DFT results

| Compound | Symmetry | Case | Theory | Result |
|---|---|---|---|---|
| Y$_2$MoN$_2$O$_2$ | P-6m2 | - | DFT-PBEsol | cell parameter a 3.351 angstrom; length of lattice vector c 9.603 angstrom; density 5.937 g/cm^3; mean NN distance 2.152 angstrom |
| wurtzite magnesium oxide | P6$_3$mc | -2.4% strain applied along the [1-100] axis | SCAN | minimum optical phonon frequency ω$_{min}$ at the Γ point (imaginary modes negative) 187.2 1/cm |